First-principles data

[r2SCAN+rVV10] triclinic Ag2Rb2S3SeZr (P1): 4p orbital population per Rb atom (occupied states) = 6.0, mean energy of the filled rubidium 4p states measured from the valence band edge = -10.79 eV, 4d orbital population per Ag atom (occupied states) = 9.8, mean energy of the filled silver 4d states measured from the valence band edge = -3.46 eV, 4d orbital population per Zr atom (occupied states) = 2.9, 4p orbital population per Se atom (occupied states) = 4.8
[GW (G0W0@r2SCAN)] rhombohedral InSiTe (R-3m): calculated energy band gap = 1.24 eV
[r2SCAN+rVV10] triclinic C16H11OCl (P1): compression modulus = 12 GPa
[r2SCAN+rVV10 shifted to the HSE06 gap] monoclinic BrCl4Rb5 (C2/m): long-wavelength limit of the optical refractive index n_∞ = 1.56, clamped-ion dielectric permittivity ε(∞) = 2.43, refractive index at a wavelength of 589 nm = 1.58, long-wavelength Δn = 0.001, Δn at 589 nm = 0.001, V-number = 47
[r2SCAN] tetragonal AgCuLa2O2Te2 (P-4m2): 5p orbital population per Te atom (occupied states) = 4.8, mean energy of the filled tellurium 5p states measured from the valence band edge = -2.88 eV
[r2SCAN] orthorhombic AlBaGa2Pd2 (Cmcm): 11 component of the elastic stiffness tensor in Voigt notation = 122 GPa, 12 component of the elastic stiffness tensor in Voigt notation = 70.9 GPa, 13 component of the elastic stiffness tensor in Voigt notation = 51.1 GPa, 22 component of the elastic stiffness tensor in Voigt notation = 137 GPa, 23 component of the elastic stiffness tensor in Voigt notation = 62.8 GPa, 33 component of the elastic stiffness tensor in Voigt notation = 164 GPa
[r2SCAN] La2ScIr4Ga3 (P-4m2): mean Bader charge on lanthanum atoms = 1.62 e, mean Bader charge on scandium atoms = 1.53 e, mean Bader charge on iridium atoms = -1.41 e, mean Bader charge on gallium atoms = 0.30 e
[r2SCAN] CaNbN2 (R-3m): minimum Nb–N interatomic distance = 2.18 angstrom, minimum Ca–N interatomic distance = 2.42 angstrom
[r2SCAN+rVV10] orthorhombic FeS (Cmme): maximum spin moment within an atomic sphere = 2.93 μ_B; vs experiment: FeS (hexagonal): ordered moment 4 μB (for Fe, neutron diffraction)
[r2SCAN] tetragonal AlCuV2 (I4/mmm): V-site V_zz = -0.45 ×10²¹ V/m², vanadium electric field gradient (EFG) asymmetry parameter = 0.00, absolute value of the nuclear quadrupole coupling constant of vanadium = 0.563 MHz, highest ν_NQR(V) = 0.121 MHz, Cu-site V_zz = -5.06 ×10²¹ V/m², copper electric field gradient (EFG) asymmetry parameter = 0.00
[r2SCAN] ZrAuGaAl (Pmmm): density of electronic states at ε_F = 0.38 per eV per atom
[r2SCAN] cubic CoRuSnZr (F-43m): maximum spin moment within an atomic sphere = 1.47 μ_B
[r2SCAN] tetragonal PtRh2Ti3 (P4/mmm): modulus of rigidity = 67.0 GPa, modulus of elasticity in tension = 181 GPa, Poisson ratio = 0.35, ρ = 10 g/cm3, K = 196 GPa, universal elastic anisotropy index = 0.44
[r2SCAN+rVV10] orthorhombic CuKTe3U (Cmcm): formation energy per atom = -0.94 eV/atom
[r2SCAN+rVV10 shifted to the HSE06 gap] orthorhombic AlPS4 (P222): refractive index n_a at 589 nm = 2.14, n_b(589 nm) = 2.15, refractive index at 589 nm for light polarized along c = 2.06
[r2SCAN] Sr2Pt3Al5 (Ibam): average volume per atom = 19.8 Å³/atom
[r2SCAN] rhombohedral AgPS2 (R-3): CBM effective mass = 2.20 m₀
[r2SCAN] Sm3Rh2 (R-3): compression modulus = 71 GPa
[r2SCAN] orthorhombic Ag5Al2Ga (Immm): unscreened Drude plasma energy = 7.07 eV, unscreened plasma energy (minimum over polarisation directions) = 6.36 eV, lowest plasmon frequency = 9.38 eV, localized surface plasmon resonance quality factor −ε_1/ε_2 at 633 nm = 1.1, solar absorptance of an opaque sample = 20 %, daylight transmission at 10 nm thickness = 19 %
[r2SCAN] MnRh2Al3 (P4/mmm): magnetization = 0.38 T, spin polarisation at the Fermi level = 11 %
[r2SCAN] monoclinic Ge2Sr2Zn (C2/m): Zn-site V_zz = -2.17 ×10²¹ V/m², zinc electric field gradient (EFG) asymmetry parameter = 0.23, absolute value of the nuclear quadrupole coupling constant of zinc = 6.39 MHz, highest ν_NQR(Zn) = 1.90 MHz
[r2SCAN] TiNi6Sn (P4/mmm): R(450 nm) = 60 %, R(550 nm) = 62 %, R(633 nm) = 65 %, R(650 nm) = 66 %
[r2SCAN] orthorhombic Al7Cu5Y (Imm2): imaginary part of the interband dielectric function at 3 eV = 22, imaginary part of the interband dielectric function at 5 eV = 7.0
[r2SCAN] monoclinic As4HfMo (Cm): optical dielectric constant (real part, 633 nm) = 18, optical dielectric constant (imaginary part, 633 nm) = 22